Computed values

According to DFT (LDA), KBiS2 (R-3m) (on the lattice of TlBiS2) (remark: doubtful) has an orientationally averaged effective hole mass (harmonic average) of 1.683 m_e.
According to GLLB-SC, zinc-blende BAs (at a pressure of 2.5 GPa) has an orientationally averaged effective hole mass (harmonic average) of 0.232 m_e.
At the DFT-PBEsol level, antifluorite Rb₂S (-1.6% equibiaxial strain in (001)) (remark: doubtful) shows an orientationally averaged effective hole mass (harmonic average) of 2.378 m_e.
According to DFT-r2SCAN, 2H-GaCuO₂ (P6₃/mmc) (remark: doubtful) has an orientationally averaged effective hole mass (harmonic average) of 3.496 m_e.
According to DFT-r2SCAN, SiGe (P-6m2) has an orientationally averaged effective hole mass (harmonic average) of 0.181 m_e.
At the DFT (LDA) level, InP (+1.5% equibiaxial strain in (001), other strain components zero) (remark: doubtful: the gap is so narrow that the bands may be inverted) shows an orientationally averaged effective hole mass (harmonic average) of 0.054 m_e. Experimentally, unstrained InP (zincblende, F-43m) has a hole mass of 0.6 m_e.
According to GFN1-xTB (tight binding), GeC (R-3m) (+1% [1-100] uniaxial strain) has an orientationally averaged effective hole mass (harmonic average) of 0.248 m_e, a strain energy per atom of 1.008 meV/atom and a uniaxial stress σ (positive in tension) of 2.482 GPa.
At the PBE+D4 level, NaCl-type CaS (-1% [001] uniaxial strain) shows an orientationally averaged effective hole mass (harmonic average) of 0.490 m_e, a strain energy per atom of 1.025 meV/atom and a uniaxial stress σ (positive in tension) of -1.394 GPa.
At the DFT (LDA) level, AlN (-1.5% equibiaxial strain in (0001)) shows an orientationally averaged effective hole mass (harmonic average) of 0.802 m_e, a strain energy per atom of 7.538 meV/atom and a half-trace of the in-plane stress tensor (compression negative) of -7.537 GPa.
According to LAK, rhombohedral NbKO₃ (-2.25% equibiaxial strain in (0001), other strain components zero) (remark: doubtful) has an orientationally averaged effective hole mass (harmonic average) of 1.508 m_e.
At the DFT-PBEsol level, NiTiGe half-Heusler shows an orientationally averaged effective hole mass (harmonic average) of 0.877 m_e, a polycrystalline shear modulus in the Voigt-Reuss-Hill approximation of 90.42 GPa, a Young's modulus E in the Hill approximation of 228.3 GPa, an elastic modulus C11 of 263.9 GPa and an elastic modulus C12 of 108.2 GPa.
According to AM05, rock-salt NaBr has an orientationally averaged effective hole mass (harmonic average) of 0.982 m_e.
At the DFT-r2SCAN level, NaNCO (R3m) (-0.75% equibiaxial strain in (0001)) shows an orientationally averaged effective hole mass (harmonic average) of 2.298 m_e, a strain energy per atom of 0.359 meV/atom and a half-trace of the in-plane stress tensor (compression negative) of -0.351 GPa.
According to vdW-DF-C09, LiKTe (P4/nmm) (remark: doubtful) has an orientationally averaged effective hole mass (harmonic average) of 0.622 m_e.
According to DFT-PBEsol, Zn₄Li₄AsP₃ (P-43m) has an orientationally averaged effective hole mass (harmonic average) of 0.196 m_e, a polycrystalline shear modulus in the Voigt-Reuss-Hill approximation of 52.23 GPa, a Young's modulus E in the Hill approximation of 124.8 GPa, a highest Gamma-point phonon wavenumber of the calculated cell of 408.6 1/cm, a mixing energy relative to LiZnP and LiZnAs in the F-43m structure of 3.671 meV/atom and a ν_VRH of 0.194.
At the GLLB-SC level, smithsonite (ZnCO₃) shows an orientationally averaged effective hole mass (harmonic average) of 1.791 m_e.